DFT results

AgSbTe2 (space group R-3m), neutral Ag-on-Sb antisite, 28-atom cell, from the pure elements; PET-OMat-S (machine-learned potential); formation enthalpy 0.21 eV
TiAl2, (010) film, about 12 Å thick, with Ir for the outermost Al; PBE; electronic DOS in a window of about ±0.2 eV centered on the Fermi energy 0.749 states/eV per atom
orthorhombic SnSSe (space group Imma, no. 74), neutral Sn self-interstitial, 24-site supercell, all Δμ = 0 relative to the elemental phases; r²SCAN; formation enthalpy 0.64 eV
tetragonal tellurium dioxide (space group P4_32_12, no. 96), neutral Te-site vacancy, 24-atom simulation cell; PBE (remark: doubtful); calculated largest gap near EF 1.268 eV; calculated energy separation between the highest filled and lowest empty states 1.268 eV; vs lab value: undoped TeO2 (α, P41212): optical gap 3.75 eV
cubic BiAgCs2F6 (space group Fm-3m, no. 225), Pb substituting for Ag, 1 out of 4; PBEsol (remark: doubtful); total spin magnetic moment of the cell 0.246 μB; maximum local spin moment 0.024 μB
monoclinic ordered Ba2GeSe2Te0.5S1.5 (space group Pm, no. 6); MACE-MPA-0 (machine-learned potential); atomic volume 32.4 Å³ per atom
hexagonal AgCs5Se3 (space group P-62m, no. 189); PBEsol (remark: doubtful: it includes the strain energy of another functional's geometry); formation energy per atom -0.86 eV atom⁻¹
(010)-oriented orthorhombic ordered NbAs0.5P0.5 surface (space group Imm2, no. 44), 5.1 Å thick layer; PBEsol; electronic DOS in a window of about ±0.2 eV centered on the Fermi energy 0.943 states/eV per atom